DFT results

AgCa3Cu [P2_1/m, no. 11] by r²SCAN → shear modulus G 13 GPa, Young modulus 35 GPa
B20 CrGe by PBEsol → shear modulus G 101 GPa, Young modulus 253 GPa
CoK2O2 [P2_1/c, no. 14] by r²SCAN → shear modulus G 15 GPa, Young modulus 40 GPa
Ba3Bi2Te2S4 [R-3m] by r²SCAN+rVV10 → shear modulus G 21 GPa, Young modulus 52 GPa
Co4Ge7Zr4 [I4/mmm, no. 139] by r²SCAN → shear modulus G 100 GPa, Young modulus 245 GPa
BaCuSeF [P4/nmm] by r²SCAN → shear modulus G 22 GPa, Young modulus 58 GPa
FeNiO12V4 [C2/m, no. 12] by r²SCAN → shear modulus G 39 GPa, Young modulus 96 GPa
ordered BeTe0.75Se0.25 [P-4m2, no. 115] by r²SCAN+rVV10 → shear modulus G 46 GPa, Young modulus 111 GPa
InGa3Te4 [P63mc] by r²SCAN+rVV10 → shear modulus G 16 GPa, Young modulus 40 GPa
BiMgPt [F-43m, no. 216] by r²SCAN → shear modulus G 33 GPa, Young modulus 88 GPa
spinel CoO4Rh2 by r²SCAN → shear modulus G 63 GPa, Young modulus 170 GPa
Ca2Rh2Zn [Immm, no. 71] by r²SCAN → shear modulus G 30 GPa, Young modulus 81 GPa